ScCp3 adsorbed on Sc/Si-terminated ScSi(010) (axes c < a < b)
functional: rev-vdW-DF2
remark: an adsorbate's ring lies on the surface, and has nearly left its metal
shortest bond between an Sc atom of the adsorbate and an Sc atom of the surface: 3.51 Å
Sc-H bond length of the adsorbed species: 2.12 Å